CaSiO3 [I4/mcm] | the RPA on formation and cohesion (on r²SCAN's orbitals) | formation energy by the RPA: -3.13 eV per atom | cohesive energy by the RPA: 5.80 eV per atom; vs experiment: CaSiO3 (pseudowollastonite (α)): formation enthalpy = -377.4 kcal/mol (298 K)
HgTiO3 [R-3] | r²SCAN+U | net magnetic moment: 0.0 μB/atom
Ni2N3O3F7 [Cm] | HSE06 | calculated band gap: 2.6 eV
Ni2Te3Zr [P21/m, #11] | r²SCAN+rVV10 (remark: the magnetic order is undecided) | net magnetic moment: 0.1 μB/atom